r2SCAN molecular dynamics run on amorphous HfO2 after 0.8 per nm² O-to-2 Br replacements on the bare surface, recoil ejection of HfBr from the surface, outward-normal kick to the whole HfBr group incl. shared ligands, 5 Hf-O and 1 Br-Hf bonds to the surface, Hf 1.65 Å below the highest atom, 1.19 nm² cell, 0 K (remark: not checked against measurements; it probably comes clear as an ion, and the cost of making it neutral is counted; a learned potential made the glass) finished: outward E_kin of HfBrO2 after escape (estimate for 20.77 eV recoil) = 0.44 eV